DFT results

Mg in place of one Mo atom 1.4 Å below the Mo(100) surface; rev-vdW-DF2; height of Mg above the clean surface's top atoms -1.15 Å; displacement of Mg from the lattice site 0.29 Å; distance from Mg to the nearest Mo 2.92 Å; Bader charge of Mg 1.40 e; largest displacement of a host atom 0.67 Å
Mg_Ti in γ-TiAl(110) (Al termination, site depth 1.3 Å), orientation given in four-atom-cell notation; rev-vdW-DF2; height of Mg above the clean surface's top atoms -0.97 Å; displacement of Mg from the lattice site 0.35 Å; distance from Mg to the nearest Al 2.80 Å; distance from Mg to the nearest Ti 2.84 Å; Bader charge of Mg 1.36 e; largest displacement of a host atom 0.18 Å
one Mg atom replacing one Si atom 1.5 Å under the Si-terminated (011) face of IrSi, lattice constants ordered b < a < c; rev-vdW-DF2; height of Mg above the clean surface's top atoms -1.70 Å; displacement of Mg from the lattice site 0.35 Å; distance from Mg to the nearest Ir 2.56 Å; distance from Mg to the nearest Si 2.67 Å; Bader charge of Mg 1.50 e; largest displacement of a host atom 0.37 Å
Mg in place of one Si atom in the top plane of the Co/Si-terminated CoSi(100) surface; rev-vdW-DF2; height of Mg above the clean surface's top atoms 0.48 Å; displacement of Mg from the lattice site 0.49 Å; distance from Mg to the nearest Co 2.56 Å; distance from Mg to the nearest Si 2.75 Å; Bader charge of Mg 1.36 e; largest displacement of a host atom 0.16 Å